When N on O's site next to Ti on In's site in bixbyite In2O3 [Ia-3] (in its lowest form at each charge) is calculated with HSE06 (remark: the supercell may bias an open shell's anisotropy; not checked against measurements), the transition level above the valence band top at a hydrostatic volume change of -1.5% (+3/+2) is 0.976 eV, the transition level above the valence band top at a hydrostatic volume change of +1.5% (+3/+2) is 1.179 eV, the transition level above the valence band top at -2% biaxial strain in the (001) plane in the most favourable orientation (+3/+2) is 0.950 eV, the transition level above the valence band top at +2% biaxial strain in the (001) plane in the most favourable orientation (+3/+2) is 1.201 eV, the transition level above the valence band top at -1% strain under uniaxial stress along [110] in the most favourable orientation (+3/+2) is 1.046 eV and the transition level above the valence band top at +1% strain under uniaxial stress along [110] in the most favourable orientation (+3/+2) is 1.089 eV. When the reaction NH2* + H2S → SH* + NH3 (surface group's replacement) on amorphous Si3N4 with 4.3 NH2 and 4.3 NH per nm² (1.16 nm² cell) is calculated with r2SCAN+rVV10 (remark: not checked against measurements; its edge-sharing tetrahedra may be unusually reactive; one patch of a glass that a learned potential made), the reaction energy (from the separated reactants to the separated products) is -0.05 eV.